{"compound": "Ti2NbIr5", "space_group": "Pbam", "method": "DFT (r2SCAN)", "occupation n_3d per Ti atom": 2.8, "Ti 3d-band center vs. E_F (occupied states) [eV]": -2.79, "occupation n_4d per Nb atom": 4.1, "Nb 4d-band center vs. E_F (occupied states) [eV]": -3.38, "occupation n_5d per Ir atom": 7.9, "Ir 5d-band center vs. E_F (occupied states) [eV]": -3.44}
{"compound": "BaMgZnV2O8", "space_group": "Iba2", "method": "DFT (r2SCAN)", "occupation n_2p per O atom": 5.0, "centre of gravity of the occupied O 2p states with respect to the top of the valence band [eV]": -2.11}
{"compound": "LiTl2SnBr6", "space_group": "P21/c", "method": "r²SCAN+rVV10", "occupation n_6s per Tl atom": 2.0, "centre of gravity of the occupied Tl 6s states with respect to the top of the valence band [eV]": -4.37, "occupation n_6p per Tl atom": 0.8, "occupation n_5s per Sn atom": 1.6, "centre of gravity of the occupied Sn 5s states with respect to the top of the valence band [eV]": -6.36, "occupation n_5p per Sn atom": 1.7}
{"compound": "La3Ni2Ga7", "space_group": "R-3m", "method": "DFT (r2SCAN)", "occupation n_4s per Ga atom": 1.1, "Ga 4s-band center vs. E_F (occupied states) [eV]": -6.35, "occupation n_4p per Ga atom": 2.1, "Ga 4p-band center vs. E_F (occupied states) [eV]": -3.08}
{"compound": "C16H39NaO6Si3", "space_group": "R3", "method": "r²SCAN+rVV10", "occupation n_1s per H atom": 0.6, "centre of gravity of the occupied H 1s states with respect to the top of the valence band [eV]": -5.66, "occupation n_3p per Si atom": 1.5, "centre of gravity of the occupied Si 3p states with respect to the top of the valence band [eV]": -4.58, "occupation n_2p per C atom": 3.2, "centre of gravity of the occupied C 2p states with respect to the top of the valence band [eV]": -5.52}
{"compound": "KEuPSe4", "space_group": "P21/m", "method": "r²SCAN+rVV10", "occupation n_3p per K atom": 6.0, "centre of gravity of the occupied K 3p states with respect to the top of the valence band [eV]": -15.11, "occupation n_5d per Eu atom": 1.4, "occupation n_4f per Eu atom": 6.9, "centre of gravity of the occupied Eu 4f states with respect to the top of the valence band [eV]": -0.07, "occupation n_3p per P atom": 2.9}
{"compound": "MgPtCuGa", "space_group": "F-43m", "method": "DFT (r2SCAN)", "occupation n_5d per Pt atom": 9.2, "Pt 5d-band center vs. E_F (occupied states) [eV]": -3.78, "occupation n_3d per Cu atom": 9.8, "Cu 3d-band center vs. E_F (occupied states) [eV]": -3.33, "occupation n_4s per Ga atom": 1.3, "Ga 4s-band center vs. E_F (occupied states) [eV]": -7.42}
{"compound": "Na3CrV2Te6", "space_group": "C2/m", "method": "r²SCAN+rVV10", "occupation n_5p per Te atom": 4.7, "Te 5p-band center vs. E_F (occupied states) [eV]": -2.57}
{"compound": "LaRhCuZn", "space_group": "R3m", "method": "DFT (r2SCAN)", "occupation n_3d per Cu atom": 9.7, "Cu 3d-band center vs. E_F (occupied states) [eV]": -3.22, "occupation n_3d per Zn atom": 10, "Zn 3d-band center vs. E_F (occupied states) [eV]": -7.29}
{"compound": "Cs2AgMnSe4", "space_group": "Fddd", "method": "r²SCAN+rVV10", "occupation n_5p per Cs atom": 6.0, "Cs 5p-band center vs. E_F (occupied states) [eV]": -8.44, "occupation n_4d per Ag atom": 9.7, "Ag 4d-band center vs. E_F (occupied states) [eV]": -4.18, "occupation n_3d per Mn atom": 5.5, "Mn 3d-band center vs. E_F (occupied states) [eV]": -3.03}
{"compound": "Sr2CaAuN", "space_group": "P4/mmm", "method": "r²SCAN+rVV10", "occupation n_5d per Au atom": 9.9, "Au 5d-band center vs. E_F (occupied states) [eV]": -4.37, "occupation n_2p per N atom": 4.9, "N 2p-band center vs. E_F (occupied states) [eV]": -1.79}
{"compound": "calcite-type VBO3", "space_group": "R-3c", "method": "r²SCAN+U", "occupation n_3d per V atom": 3.1, "centre of gravity of the occupied V 3d states with respect to the top of the valence band [eV]": -2.14, "occupation n_2p per B atom": 1.0, "centre of gravity of the occupied B 2p states with respect to the top of the valence band [eV]": -6.42, "occupation n_2p per O atom": 5.0, "centre of gravity of the occupied O 2p states with respect to the top of the valence band [eV]": -4.71}
{"compound": "RbBa2PtO4", "space_group": "I4/mmm", "method": "DFT (r2SCAN)", "occupation n_2p per O atom": 5.1, "centre of gravity of the occupied O 2p states with respect to the top of the valence band [eV]": -2.68}
{"compound": "MgGaMoO4", "space_group": "Imma", "method": "r²SCAN+U", "occupation n_2p per O atom": 5.1, "centre of gravity of the occupied O 2p states with respect to the top of the valence band [eV]": -3.82}
{"compound": "KTeOF3", "space_group": "P21", "method": "DFT (r2SCAN)", "occupation n_3p per K atom": 6.0, "centre of gravity of the occupied K 3p states with respect to the top of the valence band [eV]": -10.27, "occupation n_5s per Te atom": 1.4, "centre of gravity of the occupied Te 5s states with respect to the top of the valence band [eV]": -7.17, "occupation n_5p per Te atom": 1.7, "centre of gravity of the occupied Te 5p states with respect to the top of the valence band [eV]": -3.47}
{"compound": "RbSrRu2O8", "space_group": "C2/m", "method": "DFT (r2SCAN)", "occupation n_4p per Rb atom": 6.0, "Rb 4p-band center vs. E_F (occupied states) [eV]": -10.16, "occupation n_4d per Ru atom": 5.3, "Ru 4d-band center vs. E_F (occupied states) [eV]": -6.50, "occupation n_2p per O atom": 4.8, "O 2p-band center vs. E_F (occupied states) [eV]": -4.08}
{"compound": "LaGaGe2O7", "space_group": "P21/c", "method": "DFT (r2SCAN)", "occupation n_2p per O atom": 4.9, "centre of gravity of the occupied O 2p states with respect to the top of the valence band [eV]": -2.22}
{"compound": "WMn4Ru", "space_group": "F-43m", "method": "DFT (r2SCAN)", "occupation n_5d per W atom": 5.1, "W 5d-band center vs. E_F (occupied states) [eV]": -2.76, "occupation n_3d per Mn atom": 5.8, "Mn 3d-band center vs. E_F (occupied states) [eV]": -2.76, "occupation n_4d per Ru atom": 7.3, "Ru 4d-band center vs. E_F (occupied states) [eV]": -2.84}
{"compound": "C13H13ClFNO6", "space_group": "P21", "method": "r²SCAN+rVV10", "occupation n_2p per N atom": 1.9, "centre of gravity of the occupied N 2p states with respect to the top of the valence band [eV]": -7.79, "occupation n_3p per Cl atom": 5.1, "centre of gravity of the occupied Cl 3p states with respect to the top of the valence band [eV]": -2.74, "occupation n_2p per F atom": 5.3, "centre of gravity of the occupied F 2p states with respect to the top of the valence band [eV]": -5.36}
{"compound": "TlBiZnCl6", "space_group": "P-31c", "method": "r²SCAN+rVV10", "occupation n_6s per Tl atom": 2.0, "centre of gravity of the occupied Tl 6s states with respect to the top of the valence band [eV]": -2.76, "occupation n_6p per Tl atom": 0.7, "occupation n_6s per Bi atom": 2.0, "centre of gravity of the occupied Bi 6s states with respect to the top of the valence band [eV]": -9.08, "occupation n_6p per Bi atom": 1.8}
{"compound": "SrY2CrN4", "space_group": "Cmcm", "method": "DFT (r2SCAN)", "occupation n_4d per Y atom": 1.5, "Y 4d-band center vs. E_F (occupied states) [eV]": -3.13, "occupation n_3d per Cr atom": 4.3, "Cr 3d-band center vs. E_F (occupied states) [eV]": -3.55, "occupation n_2p per N atom": 4.2, "N 2p-band center vs. E_F (occupied states) [eV]": -3.33}
{"compound": "Ca3Pd5In6", "space_group": "Pmmn", "method": "DFT (r2SCAN)", "occupation n_4d per Pd atom": 9.4, "Pd 4d-band center vs. E_F (occupied states) [eV]": -3.05, "occupation n_5s per In atom": 1.2, "In 5s-band center vs. E_F (occupied states) [eV]": -5.76, "occupation n_5p per In atom": 2.3, "In 5p-band center vs. E_F (occupied states) [eV]": -2.71}
{"compound": "Cs2GaBSe4", "space_group": "C2", "method": "r²SCAN+rVV10", "occupation n_5p per Cs atom": 6.0, "centre of gravity of the occupied Cs 5p states with respect to the top of the valence band [eV]": -8.16, "occupation n_4s per Ga atom": 1.0, "centre of gravity of the occupied Ga 4s states with respect to the top of the valence band [eV]": -6.87, "occupation n_4p per Ga atom": 1.8, "occupation n_2p per B atom": 2.3}
{"compound": "In3(PO4)2", "space_group": "I-43d", "method": "DFT (r2SCAN)", "occupation n_2p per O atom": 5.0, "centre of gravity of the occupied O 2p states with respect to the top of the valence band [eV]": -3.47}